DFT results

crystal; symmetry; method; result
WMo₃Cr₄; Pmmm; r2SCAN; "mean Bader charge (W) -0.36 e; mean Bader charge (Mo) -0.15 e; mean Bader charge (Cr) 0.20 e"
Ta₄VMo; P4/mmm; r2SCAN; states at Fermi level with spin-orbit coupling 1.02 per eV per atom
BaCuF4; I4/mcm; r2SCAN; "electron density of states mass 21 m_e; effective density of conduction states at 300 K 2.3e+21 per cm³; distance to the next conduction band of its spin 0.00 eV; hole mass 21 m_e; hole density of states mass 17 m_e; effective density of valence states at 300 K 1.8e+21 per cm³"
Ba₄PSe₂Br; P2/m; r²SCAN+rVV10; "energy above hull 35 meV/atom; cohesive energy 4.51 eV/atom; density 4.69 g/cm³"
Tl₂TeI₄Cl₂; C2/m; r²SCAN+rVV10; volume 35.7 Å³/atom
KNaRuCl₆; P-31c; r²SCAN+rVV10; "mean Bader charge (K) 0.87 e; mean Bader charge (Na) 0.88 e; mean Bader charge (Ru) 1.46 e; mean Bader charge (Cl) -0.54 e"
Fr₂KGaCl₆; Fm-3m; r²SCAN+rVV10; "nearest neighbours (Ga–Cl) 2.37 Å; nearest neighbours (K–Cl) 2.96 Å; nearest neighbours (Fr–Cl) 3.78 Å"
PbBiCu₄FeS₆; Pmc2₁; r2SCAN; "largest spin moment within a sphere 3.25 μB; best other order less best altermagnet -161 meV per magnetic atom"
LiRh3Si2; P-3m1; r2SCAN; states at the Fermi level 0.25 per eV per atom
Zr₂₁S₈; I4/m; r2SCAN; "states at the Fermi level per eV per atom of its element (Zr 4d) 0.86; states at the Fermi level per eV per atom of its element (S 3p) 0.068"
SrLa11; P6/mmm; r2SCAN; "field gradient Vzz (Sr) 2.31 ×10²¹ V/m²; field gradient's asymmetry (Sr) 0.00; quadrupole coupling size (Sr) 17.0 MHz; highest NQR line (Sr) 2.83 MHz"
Tl₃SmHo₂S₆; C2/m; r²SCAN+rVV10; "electron mass (normal to the ab plane) 0.84 m_e; electron mass (along b) 1.2 m_e; electron mass (along a) 1.2 m_e"
LaIr₂AlB; Cmcm; r2SCAN; "states at Fermi level with spin-orbit coupling 0.51 per eV per atom; cohesive energy with spin-orbit coupling 6.11 eV/atom"
Ba2Au4In2Ga; I4/mmm; r2SCAN; "colour CIELAB (L*) 79; colour CIELAB (a*) 5; colour CIELAB (b*) 5; colour CIELAB (C*) 7"
Sr₂AgZn; Amm2; r2SCAN; "unscreened plasma energy of free electrons 3.93 eV; least unscreened plasma energy over polarisations 3.14 eV; lowest plasmon 4.27 eV; width of clear window above plasmon 0.00 eV; plasmonic quality −ε1/ε2 at 633 nm 1.0; sunlight absorbed by an opaque piece 29 %"
TiPdAg₂; P4mm; r2SCAN; "mean Bader charge (Ti) 1.27 e; mean Bader charge (Pd) -0.78 e; mean Bader charge (Ag) -0.24 e"